DFT results

formula, space group, method, powder d [pm/V], largest d with pump and harmonic polarised alike [pm/V], Miller ratio [pm/V]
rhombohedral SnTaV3O12 (tin tantalum vanadium oxide), No. 161, r2SCAN, 1.70, 2.34, 0.083
monoclinic GeNO2, No. 6, r2SCAN, 0.59, 1.43, 0.150